NbRhGe (Pnma, no. 62), element: Ge / PBEsol, harmonic / softest optical mode frequency at q = 0 in GGA-PBEsol (negative if unstable): 101 cm⁻¹ / highest Γ-point phonon frequency without LO-TO splitting (PBEsol): 295 cm⁻¹ / PBEsol-calculated frequency of the lowest-lying cell-doubling phonon (negative for an unstable mode): 65 cm⁻¹ / largest imaginary phonon frequency from PBEsol (shown as negative, 0 if none): 0 cm⁻¹ / maximum phonon frequency (PBEsol): 298 cm⁻¹ / average phonon wavenumber in GGA-PBEsol: 189 cm⁻¹
Ti₄PbC₂Bi (P6̄m2, no. 187) / PBEsol with the coupling to phonons / linear specific heat coefficient: 14.42 mJ/(mol K²)
pyrochlore In₂Ge₂O₇ / DFT (r2SCAN) / heat of formation: -1.84 eV per atom
HfAsI (P3m1) / r2SCAN+D4 / heat of formation: -0.84 eV per atom